Simulation summary

NaCl-type GaN with 16.7% Be and 16.7% Ti substitution on the cation sublattice, fully relaxed, single Ga32Be8Ti8N48 SQS by r2SCAN+rVV10 => average effective coordination number of N 4.6, average first-shell bond length of N 2.003 Å